GaAl2N3 (space group Cmc2_1) / DFT (r2SCAN) / K0: 206 GPa
Ca2Cd3Se5 (space group I-4m2) / hybrid DFT (HSE06) / calculated VBM–CBM gap: 2.31 eV